Crystal  Symmetry  Functional  Colour CIELAB (L*)  Colour CIELAB (a*)  Colour CIELAB (b*)  Colour CIELAB (C*)
orthorhombic MgRh5Zr6  Immm  DFT-r2SCAN  76  2  9  9
orthorhombic Ga8Ir3Sr3  Immm  DFT-r2SCAN  76  -1  0.00  1
tetragonal MoV5W4  P4/mmm  DFT-r2SCAN  80  0.00  1  1
hexagonal AuC2CuSc4  P-6m2  DFT-r2SCAN  77  -1  -3  3
rock salt thorium nitride  Fm-3m  DFT-r2SCAN  80  -7  49  49
tetragonal Ge2La4Pd  I-42d  DFT-r2SCAN  76  1  2  3
tetragonal Mo8Nb  I4/mmm  DFT-r2SCAN  81  0.00  0.00  0.00
Ti2VCo3  P-3m1  DFT-r2SCAN  76  0.00  -4  4